DFT results

r2SCAN meta-GGA predicts that an O vacancy with added H near the interface of amorphous SiO2 on amorphous InGaZnO4 (model 2) (3.2 Å into the amorphous InGaZnO4 from interface 1) (remark: one site in one model; the passivant doesn't stay bonded at the defect; includes a wider rearrangement of the stack; an unsure charge correction; not checked against measurements) has an E_b(H) at E_F = E_C of a-InGaZnO4 (vs. free H atom, E_b > 0 means bound) of 4.28 eV.